Ti at the grain boundary of a Σ7 (321)[-111] symmetric tilt bicrystal of bcc Mo, substituting for Mo, 2.69 solute atoms per nm²
functional: r2SCAN
remark: the solute's site lies off the boundary plane
smallest distance between an titanium atom and any molybdenum atom: 2.72 Å
titanium solute charge by Bader partitioning: 1.22 e
segregation-induced normal expansion of the grain boundary, relative to the undecorated boundary: 0.00 Å